Al1 In2 N6 Sc3 (P2/m) / LDA (remark: doubtful: it includes the strain energy of another functional's geometry) / energy of mixing from Sc5AlN6 and In5AlN6 in the P2/m structure: 39.52 meV/atom